First-principles data

Calculations on the Σ3 (111)[1-10] symmetric tilt CSL boundary in CsCl-type RuAl with Al substituted by Cl (most stable site, one solute atom per 0.62 nm²) with r2SCAN yield a closest Cl-Ru separation at the solute atom of 2.34 Å, a closest Cl-Al separation at the solute atom of 3.06 Å, a net Bader charge of the Cl solute of -0.54 e, a local magnetic moment of the Cl solute from Hirshfeld analysis of 0.00 μB and a Voronoi atomic volume of segregated Cl of 14.1 Å3.